ordered Hf0.5Ti0.5H2 (R-3m), substitutional vanadium impurity at the Ti site, 1 out of 4 by PBE => a 3.276 Å, c-axis length 15.38 Å, ⟨d⟩ from the doped site to its 8 NNs 1.903 Å, atomic volume change ΔΩ/Ω_0 -1.497 %